neutral Ga atom interacting with a neutral Bi atom in vacuum, Φ = V/V_C, with V_C the bare-nucleus Coulomb repulsion, lowest electronic state found by scalar-relativistic r2SCAN (remark: not checked against measurements) → screening function at an interatomic distance of 0.8 Å 0.0123, screening function at an interatomic distance of 0.9 Å 0.00848, screening function at an interatomic distance of 1 Å 0.00580
3R-InSe, F atom occupying a Se lattice site (FSe), Wyckoff 3a site, 3-fold coordinated by In, mean neighbour distance 2.65 Å by HSE06 hybrid DFT (remark: this method missed its lab check) → ε(−1/+1) − E_v 0.91 eV, E_c − ε(−1/+1) 0.24 eV